Calculated properties

- Al₂B₆Sc (No. 191), neutral B vacancy (V_B), 54 atoms per supercell, pure elements as reference: r²SCAN+D3(BJ) defect formation energy 2.69 eV
- CuGe₂Mn₂ (No. 51), neutral Cu interstitial (Cuᵢ), 30 atoms per supercell: r2SCAN average DOS within approximately ±0.4 eV of the Fermi level 0.421 states/eV per atom, spin polarisation near the Fermi level -6.56 %, net μ_spin per cell 31.16 μB, maximum local spin moment 3.213 μB
- Pd₅V₂ (001) (No. 15), 10.4 Å thick layer: r2SCAN (remark: doubtful: it includes the strain energy of another functional's geometry) surface energy per unit area 1.85 J/m2
- MgZn3Se3Te (P3m1), neutral Te-on-Se antisite (next to 1 Mg and 3 Zn), 32-atom cell: HSE06 calculated widest band gap in the vicinity of the Fermi level 1.647 eV, calculated gap between the highest occupied and lowest unoccupied levels 1.647 eV